Computed values

Compound & Symmetry & Case & Functional & Result \\
\hline
PtSO$_4$ & Pccm & - & DFT (r2SCAN) & density 5.99 g/cm³; energy above competing phases 24 meV/atom; cohesive energy 4.29 eV/atom \\
MoGeSi & Pnma & (101) surface & DFT (r2SCAN) & work function 4.6 eV \\
TiGeO$_4$ & Pmma & - & r2SCAN+U & net magnetic moment 0.0 μB per atom \\
Ba$_9$Nb$_{10}$O$_{30}$ & P-1 & - & DFT (r2SCAN) & elongation of the equilibrium shape 1.02; flatness of the equilibrium shape 1; share of the equilibrium shape on its main form of face 20 %; mean surface energy of the equilibrium shape 1.26 J/m²; formation energy of a 5 nm particle -2.982 eV per atom; sphericity of the equilibrium shape 0.93 \\